{"compound": "Co(CN)3(100)", "space_group": "No. 225", "system": "no spin", "method": "r²SCAN+rVV10", "surface energy σ [J m⁻²]": 0.8}
{"compound": "LiTi2Ru3Si3", "space_group": "Amm2", "method": "PBEsol", "mean atomic volume [Å^3/atom]": 13}
{"compound": "Li3SiBO5", "space_group": "No. 33", "method": "r²SCAN", "theoretical minimum direct energy gap [eV]": 7.16}
{"compound": "chrysoberyl (BeAl2O4)", "system": "neutral Al vacancy defect, Al-rich", "method": "r²SCAN", "formation enthalpy [eV]": 12.8}
{"compound": "CsLiWO4", "space_group": "No. 20", "method": "r²SCAN", "theoretical band-gap energy [eV]": 5.2}
{"compound": "Ho3NiBi3", "space_group": "No. 119", "method": "r²SCAN", "D_calc [g/cm³]": 10.27, "ΔE vs. competing phases [meV/atom]": 28, "DOS(E_F) [per eV per atom]": 0.13}
{"compound": "La2C", "space_group": "No. 166", "method": "r²SCAN", "mean atomic volume [Å^3/atom]": 28}
{"compound": "cubic GaN with 30% cubic AlN, doped with 10^16.5 cm⁻³ Mg, grown at 960 °C with anion share 1", "method": "VASP (PBEsol with hybrid band edges)", "acceptor depth [eV]": 0.222}
{"compound": "ThGa3N(001)", "space_group": "No. 129", "method": "RPBE", "dissociative adsorption barrier of gas-phase H2 (RPBE) [eV]": 0.11, "E_ads(dissociated H2, adjacent fragments, RPBE) [eV]": -0.95}
{"compound": "Ca(H2PO2)2", "space_group": "C2/c", "method": "r²SCAN", "mean atomic volume [Å^3/atom]": 13}
{"compound": "Sr2Mo2Ni15", "space_group": "No. 166", "method": "r²SCAN", "mean atomic volume [Å^3/atom]": 13}
{"compound": "CsNi2S4", "space_group": "No. 166", "method": "PBE", "total magnetic moment per atom [μB per atom]": 0.0}
{"compound": "AcPt2Sn2", "space_group": "I4/mmm", "method": "r²SCAN", "mean atomic volume [Å^3/atom]": 24}
{"compound": "Dy5Pd2Bi", "space_group": "No. 140", "system": "H interstitial", "method": "r²SCAN", "remark": "4f moments left out", "binding energy (BE) of one additional H atom [eV]": 1.10, "relaxation volume of one H interstitial [Å3]": 1.2, "change in total cell magnetisation on addition of one hydrogen atom [Bohr magnetons]": 0.00}
{"compound": "U3Si", "space_group": "Pm-3m", "method": "PBE", "total magnetic moment per atom [μB per atom]": 0.0}
{"compound": "Ba2Sb(110)", "space_group": "No. 139", "method": "r²SCAN+rVV10", "surface energy σ [J m⁻²]": 0.4}